First-principles data

| Compound | Space group | System | Functional | Remark | Result |
|---|---|---|---|---|---|
| Au2Zn3Sn2 | P63/mmc | Cu substituting for Au (11-fold site), 1 in 12 | DFT (r2SCAN) | - | ΔE_sub 0.40 eV |
| monoclinic Ga2S3 | Cc | Hg substituting for Ga (site 1 of 2), 1 in 16 | hybrid DFT (HSE06) | doubtful: it includes the strain energy of another functional's geometry | ΔE_sub 2.66 eV |
| rhombohedral HfAs | R3m, rhombohedral | neutral hafnium vacancy defect (VHf) (site 1 of 2), supercell of 28 atoms, under hafnium-rich conditions | WC | doubtful: it includes the strain energy of another functional's geometry | E_f 2.62 eV |
| tetragonal CaCu4Si3 | P4/mmm, tetragonal | neutral calcium vacancy defect (VCa), supercell size: 32 atoms | DFT (r2SCAN) | - | average displacement of first-nearest-neighbor atoms away from the defect site -0.020 Å; maximum host-atom displacement 0.072 Å |
| tetragonal Fe2Al | I41/amd, tetragonal | (110) facet, 5.0 Å thick film | hybrid DFT (HSE06) | - | computed band gap 0.00 eV |
| Y5C | R-3m | neutral Y vacancy (site 3 of 3), 24-atom cell, Y-rich | hybrid DFT (HSE06) | doubtful: it includes the strain energy of another functional's geometry | E_f 2.06 eV |
| triclinic Hf3Zr3CN3 | P1, triclinic | - | DFT (r2SCAN) | - | lattice parameter along the a axis 3.279 Å; b-axis length 5.586 Å; unit cell dimension c 8.112 Å |
| orthorhombic Sr2MgGa3Sn4 | C222, orthorhombic | tin-site zinc (ZnSn) (site 1 of 3), 1/12 substitution | DFT (r2SCAN) | - | ΔE_sub -0.29 eV |
| orthorhombic CaTiN2 | Pmmn, orthorhombic | (100) facet, 5.4 Å thick film | DFT (r2SCAN) | - | electron affinity χ 1.84 eV |
| hexagonal Y2AuCuSi2 | P-6m2, hexagonal | - | PET-MAD-S 1.6 (machine-learned potential) | - | ΔH_f -0.82 eV per atom |
| Nb4AlB | P4/mcc | (101) surface, 7.7 Å film | hybrid DFT (HSE06) | - | electron work function 3.77 eV |
| trigonal dimagnesium silicate | P-3m1, trigonal | silicon-site arsenic (AsSi), 1/6 substitution | DD-PBE0 | - | computed energy gap between occupied and unoccupied states 3.572 eV; net magnetic moment of the simulation cell (spin only) 1 μB; largest single-site spin moment (m_max) 0.308 μB |
| orthorhombic iridium(IV) fluoride | Fdd2, orthorhombic | - | hybrid DFT (HSE06) | - | computed band gap 1.78 eV |
| tetragonal Cu8Ge | I4/mmm, tetragonal | (100) facet, 11.4 Å thick film | hybrid DFT (HSE06) | - | computed band gap 0.00 eV |
| orthorhombic SrMgInAl2 | Imm2, orthorhombic | strontium-site barium (BaSr), 1/9 substitution | DFT (r2SCAN) | - | lattice parameter along the a axis 4.520 Å; b-axis length 4.583 Å; unit cell dimension c 12.10 Å; mean dopant–neighbour distance over the 16 closest atoms 3.656 Å; atomic volume change ΔΩ/Ω_0 0.753 % |
| Sr2IrPtSn4 | Amm2 | - | DFT (r2SCAN) | - | lattice parameter along the a axis 7.700 Å; b-axis length 4.368 Å; unit cell dimension c 11.79 Å; mass density 8.684 g/cm³; average nearest-neighbor distance 2.876 Å; average distance between Sr and its 13 nearest neighbours 3.519 Å |